Computed values

Q: What does LDA give for a nanosheet of CaCdCl4?
A: The VBM depth below vacuum is 8.3 eV.

Task: estimate the HSE06@PBE result for a nanosheet of BiSbTe3 (-1.5% biaxial strain in its plane) (remark: doubtful: the step to a band edge, which was taken from another method's bands, may not hold here).
Answer: VBM depth below vacuum 5.0 eV